Task: estimate the HSE06 result for the phosphorus-carbon pair (PIn–CP) in InP (charge 0, spin 1/2, about Cs symmetry, nucleus: In with 4 P at 2.56 to 2.58 Å, 2.58 Å from the atom with the most spin) (remark: the isotropic part lacks core polarization).
Answer: smallest-magnitude principal component of the indium-115 hyperfine interaction 217 MHz, indium-115 hyperfine tensor eigenvalue with the second-largest absolute value 223 MHz and largest-magnitude principal component of the indium-115 hyperfine interaction 260 MHz

Q: What does HSE06 give for rhodium incorporated on the indium sublattice (RhIn) in bixbyite In₂O₃ (charge +2, spin 1, on the In site with 6 O at a mean 2.18 Å, about Ci symmetry, nucleus: In with 6 O at 2.12 to 2.28 Å, 3.35 Å from the atom with the most spin, mean of 2 alike) (remark: the isotropic part lacks core polarization)?
A: The smallest-magnitude principal component of the indium-115 hyperfine interaction is -4.04 MHz, the indium-115 hyperfine tensor eigenvalue with the second-largest absolute value is -5.07 MHz and the largest-magnitude principal component of the indium-115 hyperfine interaction is -5.09 MHz.